Ca-Ni-Pt-Zn compound Ca<sub>2</sub>NiPtZn (space group Imm2, No. 44) / DFT (r2SCAN) / elastic stiffness constant C<sub>44</sub> 26.2 GPa / elastic stiffness constant C<sub>55</sub> 46.4 GPa / elastic stiffness constant C<sub>66</sub> 30.1 GPa
SrMg7Zn5 (space group Imm2) / DFT (r2SCAN) / PDOS(E<sub>F</sub>) of strontium 4d orbitals per eV per atom of Sr 0.92 / PDOS(E<sub>F</sub>) of zinc 3d orbitals per eV per atom of Zn 0.005
ZnGa3ON3 (space group P1) / DFT (r2SCAN) / dE_g/dP 26.0 meV/GPa / calculated ∂E<sub>g</sub>/∂(ln V) -4.70 eV / calculated direct band gap deformation potential ∂E<sub>g</sub>,dir/∂ln V -4.70 eV / bulk modulus 181 GPa
Ba-Tl compound BaTl<sub>4</sub> (space group C2/m, No. 12) / DFT (r2SCAN) / unscreened Drude plasma energy 3.30 eV / smallest principal value of unscreened ħω_p 2.75 eV / lowest plasmon excitation energy 9.47 eV / negative of the ratio of the real to the imaginary part of the permittivity at 633 nm 0.40 / fraction of incident sunlight absorbed by an opaque specimen 33 % / daylight transmittance of a 10 nm film 19 %